First-principles data

Q: What does r²SCAN give for Ti₆RbN₈ [P2₁/m]?
A: The total magnetic moment per atom is 0.00 μ_B/atom.

Q: What does r²SCAN+U give for YCuO2 [C2/m]?
A: The ρ is 4.66 g/cc and the energy relative to competing phases is 47 meV/atom.

Task: estimate the r²SCAN result for a PdPt₂Si(0 1 1) slab [Pnma].
Answer: surface energy σ 1.48 J m-2

Q: What does r²SCAN give for Mg₂PbO₄ [P4₁22]?
A: The modulus of elasticity in shear is 63 GPa and the Young's modulus is 163 GPa.

Q: What does r²SCAN give for AlZr12Sn2RuO32 [Fmm2]?
A: The E_form is -3.23 eV/atom.

Q: What does r²SCAN give for Be₅Hg₂Mg₃F₂₀ [Fddd]?
A: The modulus of elasticity in shear is 32 GPa and the Young's modulus is 86 GPa.

Q: What does r²SCAN give for Sr9Lu3ScGa2O18 [P-3c1]?
A: The total magnetic moment per atom is 0.00 μ_B/atom.

Task: estimate the r²SCAN+D4 result for Hf₈Te₇ [I4mm] (remark: the magnetic order is undecided).
Answer: highest magnetic moment on any atom 0.08 Bohr magnetons, net magnetization 0.02 T, abs(P(E_F)) 11 % and energy gain of the FM state over the most stable alternative spin configuration 0.0 meV per magnetic atom

Q: What does r²SCAN give for AlMnPt₂ [I4/mmm]?
A: The theoretical bandgap is 0.00 eV.

Q: What does r²SCAN give for the (10-10) surface of InAlO3 [P63/mmc]?
A: The E_vac − E_VBM is 5.74 eV.

Q: What does HSEsol give for MgSO₄ [I4̄]?
A: The total magnetic moment per atom is 0.00 μ_B/atom.

Q: What does HSE give for paraelectric LiNbO3 [R-3c]?
A: The theoretical bandgap is 3.97 eV.
When LiNbO3 (trigonal, R3c) is measured, the band gap is 4.0 eV.

Q: What does r²SCAN+U give for Ni37Ir2O40 [P-1]?
A: The ρ is 7.19 g/cc and the energy relative to competing phases is 51 meV/atom.

Task: estimate the r²SCAN result for Cu9O2 [P-4m2] (remark: the magnetic order is undecided).
Answer: total magnetic moment per atom 0.03 μ_B/atom

Q: What does r²SCAN give for PdB [Cmcm]?
A: The ρ is 9.32 g/cc, the energy relative to competing phases is 190 meV/atom, the cohesive energy (E_coh) is 5.15 eV/atom and the DOS at E_F is 0.36 per eV per atom.

Task: estimate the HSE result for MgLi₂SiS₄ [Pnma].
Answer: total magnetic moment per atom 0.00 μ_B/atom

Task: estimate the HSE result for PbPtTh [F4̄3m].
Answer: theoretical minimum direct band gap 0.59 eV and theoretical band gap including spin-orbit coupling 0.42 eV

Task: estimate the r²SCAN result for Hf₂LaN₄ [Pnma] (remark: the magnetic order is undecided).
Answer: total magnetic moment per atom 0.08 μ_B/atom

Task: estimate the r²SCAN result for B-Ta₂O₅ [C2/c].
Answer: ρ 8.75 g/cc, energy relative to competing phases -112 meV/atom and cohesive energy (E_coh) 7.39 eV/atom
In the lab, Ta2O5 (rhombic) shows a cohesive energy of 7.1745 eV per atom (0 K). In the lab, Ta2O5 (α, tetragonal) shows a density of 8.37 g/cm³.

Q: What does r²SCAN give for Li2Cu2SiTe4 [Pnma]?
A: The mean atomic volume is 24.9 Å³/atom.

Q: What does r²SCAN+rVV10 give for Pd₂La₃CsTe₃ [P3̄m1]?
A: The theoretical bandgap is 0.00 eV.

Task: estimate the HSE result for Zn₂NH₂F₃ [C2].
Answer: theoretical bandgap 5.33 eV

Task: estimate the r²SCAN result for a GaRh₂Mg(1 0 3) slab [P4/mmm].
Answer: work function 4.17 eV

Task: estimate the r²SCAN result for OsTl₂O₅ [P2₁/c].
Answer: ρ 7.85 g/cc, energy relative to competing phases 35 meV/atom and cohesive energy (E_coh) 4.30 eV/atom